Calculations on LiGeSbTe3 [P31] with DFT-HSE06 yield a computed lowest direct bandgap of 1.14 eV.
With G0W0 from r²SCAN, we obtain for MgInCl₃ [#221] a computed G0W0 band gap used for the scissor correction of the spectrum of 5.65 eV and a computed G₀W₀ quasiparticle band gap of 5.65 eV.